We ran r²SCAN on NbVGe2Sb2 in P4mm and found that its shear modulus is 94.8 GPa, its Young's modulus is 228 GPa, its Poisson ratio is 0.20, its density is 8.09 g/cm³, its hydrostatic bulk modulus is 128 GPa and its universal anisotropy index is 0.07.